Computed values

With AM05, we obtain for MnP-type IrSi a magnetic moment of 0.00 μ_B/atom.

Calculations on MnSn2 (I4/mcm) with HSEsol yield a magnetic moment of 1.25 μ_B/atom.

With r²SCAN+D3, we obtain for AuCu3-type TmPt₃ (remark: 4f moments left out) a magnetic moment of 0.00 μ_B/atom.

With SCAN, we obtain for Ti₂AlC MAX phase (P6₃/mmc, No. 194) a magnetic moment of 0.00 μ_B/atom.

With HSE06, we obtain for GdPd (Cmcm, No. 63) a magnetic moment of 3.68 μ_B/atom.

Calculations on KEuGeS₄ (P2₁, No. 4) with LAK yield a magnetic moment of 0.86 μ_B/atom.

With HSEsol, we obtain for C15 TaV₂ a magnetic moment of 0.16 μ_B/atom.

Calculations on GdPdBi (F-43m) with LDA (remark: in its own antiferromagnetic order) yield a magnetic moment of 0.00 μ_B/atom.